DFT results

[one-shot HSE06 on r2SCAN+rVV10 orbitals and geometries] a free-standing (001) film of 6 cation layers cut from tetragonal (P42/nmc) HfO2, indexed on a 3.6 × 3.6 × 5.2 Å cell, with 4 H2O taken up on each face per 25 Å² cell (remark: the same calculation in r2SCAN+rVV10 missed its lab check; the bare film is only metastable; it may have no barrier to the lower form; only metastable): ΔE_ads per H2O vs. the bare slab (exothermic if negative) = -0.708 eV
[r2SCAN] La,Nb-codoped polar orthorhombic HfO2 (Pca2₁) with 6.25% La and 6.25% Nb on the cation sites, film orientation (001), biaxial strain -2%, one Hf28La2Nb2O64 SQS, switching path: uniform, polar ↔ spacer layer swap (remark: not checked against measurements): energy barrier for polarization reversal = 61.8 meV per formula unit, ΔE between final and initial polarization states, E_final − E_initial, with dopants kept on their original sites = -3.0 meV per formula unit, spontaneous polarization Ps (half the switched charge along c) = 56.5 μC/cm2